According to ωB97M-V//ωB97X-D3(BJ), the gas-phase oxidative addition WCp2 + HCl → WHCp2Cl has an Eckart tunnelling correction κ (triplet path, highest transition state, 100 °C) of 1, an Eckart tunnelling correction κ (triplet path, highest transition state, 200 °C) of 1, an Eckart tunnelling correction κ (triplet path, highest transition state, 300 °C) of 1 and an Eckart tunnelling correction κ (triplet path, highest transition state, 400 °C) of 1.

According to r2SCAN+rVV10 with HSE06 band edges, a Mo atom occupying a Sn lattice site in alpha-stannous oxide (in the growth that favours it most, with chemical potentials relative to the elements of -0.61 eV for Mo and 0 eV for Sn) (remark: an unsure finite-size correction; the defect may not keep this charge in a larger cell; not checked against measurements) has a formation energy at the VBM for charge state -1 of 3.68 eV.

At the transition-state theory on rev-vdW-DF2//r2SCAN+rVV10 level, the reaction O-HfCl3* + H2O → O-HfCl2(OH)* + HCl (co-reactant's ligand exchange; following O-H* + HfCl4 → O-HfCl3* + HCl; the grafted Hf is bonded to two O and one OH of the surface) on monoclinic ZrO2(001) with a bridging hydroxyl coverage of 7.5 OH/nm² (1.07 nm² cell) (remark: r2SCAN+rVV10 missed its lab check on barriers; a higher saddle may lie on the way; a lower path may exist; other bonds change too; the barrier may be largely the molecule's release from another site; the products lie above the transition state) shows a log10(rate/s⁻¹) per free site from the gas at 1 Torr, 200 °C of 2.0, a log10(rate/s⁻¹) per free site from the gas at 1 Torr, 300 °C of 1.8, a log10(rate/s⁻¹) per free site from the gas at 1 Torr, 400 °C of 1.6, a log10 of the surface reaction rate constant in s⁻¹, starting from the adsorbed state, at 100 °C of 0.0, a log10 of the surface reaction rate constant in s⁻¹, starting from the adsorbed state, at 200 °C of 2.5 and a log10 of the surface reaction rate constant in s⁻¹, starting from the adsorbed state, at 300 °C of 4.2.

At the rev-vdW-DF2 level, scission of CH3CNCH3* into CH3NCCH2* and H* on the (011) face of IrSi terminated by Si (axes b < a < c) (remark: this method missed its lab check) shows an E_a from the adsorbed reactant of 1.14 eV.

At the LAK on r2SCAN geometries level, a Zn atom (bonded to 5 O; 3.78 Å from the defect) at an O vacancy (charge +2; the missing O was bonded to 3 In and 2 Zn; nearest metals Zn at 2.2 Å, In at 2.4 Å, In at 2.4 Å, Zn at 2.4 Å and In at 2.6 Å) in amorphous In-Zn oxide (In:Zn = 1:2) (remark: such values missed their lab check; a learned potential made the glass) shows a ⁶⁷Zn quadrupolar coupling constant C_Q of -30.7 MHz.

According to HISS, a Ni atom occupying an Al lattice site in wurtzite aluminium nitride (net spin 3 μB at charge 0 and 2 μB at charge -1) (remark: this method missed its lab check) has a transition level ε(0/-) measured from the VBM of 2.34 eV and a transition level ε(0/-) measured down from the CBM of 4.28 eV.

According to r2SCAN meta-GGA, Al_i in amorphous Nb2O5 (Fermi level at mid-gap) (remark: not checked against measurements; a learned potential made the glass) has an energetically favoured charge state of 3 e.

According to r2SCAN with HSE06 band edges, a Zr atom occupying a Ge lattice site in rutile germanium oxide in P4_2/mnm (in the growth that favours it most, with chemical potentials relative to the elements of -5.92 eV for Zr and 0 eV for Ge) (remark: not checked against measurements) has a formation energy at the VBM for charge state 0 of 1.64 eV and a formation energy ΔE_f with the Fermi level at the center of the bandgap of 1.64 eV.

According to ωB97M-V/SMD//B3LYP-D4, the aqueous cleavage of the Ti-N bond of Ti(OOH)(OH)2-NHTi(OH)3 (a cluster model of titanium nitride in peroxide) by HO2⁻ (keeping its O-O bond) (3 further explicit waters, etchant at 1 mol/L, a path on which the metal first binds the new group) (remark: this method missed its lab check; no saddle was found, so a constrained structure stands in for it; includes the metal's uptake of water; the metal may hold too few waters; forms with a further bridge, which can be much lower, were left out) has a ΔG‡(TS1) vs. separated reactants (Ti–O formation, 25 °C) of -34.3 kJ mol⁻¹.

According to ωB97M-V/SMD//B3LYP-D4, the first transition state in the aqueous cleavage of the Si-N bond of Si(NHSiH3)2(NH2)-NH2 (a cluster model of silicon nitride) by water (3 further explicit waters, in pure water, associative path; at this point: Si-O forms) has a Si-N Wiberg bond order (bond to the leaving group) of 0.55, a charge of the central Si in Knizia's intrinsic atomic orbital scheme of 1.74 e, an IAO partial charge of the leaving nitrogen atom of -0.79 e and a Wiberg bond index of the forming Si–O bond of 0.14.

At the HSE06 hybrid DFT level, O_i in a-In-Ga-Zn-O (In:Ga:Zn = 2:1:3) (mean over sites) (remark: a learned potential made the glass; not checked against measurements, and a related check on crystals missed) shows a transition level ε(0/2-) measured from the VBM of 1.44 eV.

At the CCSD(T)//ωB97X-D3(BJ) level, gaseous SiF2(NH2)2 (name: diaminodifluorosilane) (remark: not checked against measurements) shows a VIE of 10.93 eV and an IE_ad of 9.84 eV.

According to ωB97X-D3(BJ), gaseous Ru(CO)3(py)⁻ (doublet, anion of: tricarbonyl(pyridine)ruthenium) has a minimum center–ligand bond length r(Ru–C) of 1.857 Å, a longest Ru–C distance from the central atom to a ligand of 1.886 Å, an interatomic distance d(Ru-N) of 2.071 Å, a smallest C–Ru–C bond angle of 89 deg, a largest C–Ru–C bond angle of 132 deg and a smallest angle between Ru–C and Ru–N bonds at the same Ru atom of 97 deg.

At the GGA-PBEsol level, S at the Σ13 (431)[-111] symmetric tilt grain boundary in bcc Mo (one solute atom per 1.01 nm²) (remark: only its sign in r2SCAN was checked against measurements) shows a solute-induced change in the work of separation per solute atom in the Rice-Wang model, solute staying where cleavage leaves it (negative = embrittling) of -2.15 eV.

At the DD-PBE0 on HSE06 geometries level, a Ge atom occupying a Si lattice site neighboring a C atom occupying a N lattice site in beta-trisilicon tetranitride (charge 0, spin 1/2, on the N site with 3 Si at a mean 1.73 Å, about Cs symmetry, nucleus: Si with 3 N at 1.73 Å and 1 C at 1.80 Å, 1.8 Å from the atom with the most spin, mean of 2 alike) shows a Voronoi spin population of the atom of 0.018 electrons.

At the transition-state theory on HSE06-D3(BJ)//r2SCAN+rVV10 level, tricarbonyl(trimethylenemethane)ruthenium adsorbed on Si0.5Ge0.5(100)-(2×1) slab with one H adsorbed on each atom of the surface dimers (1.22 nm² cell, gas at 10 Pa) (remark: not checked against measurements; one random arrangement of the alloy) shows a common logarithm of the fraction of sites occupied by the intact molecule at equilibrium at 250 °C, disregarding reactions of -8.5.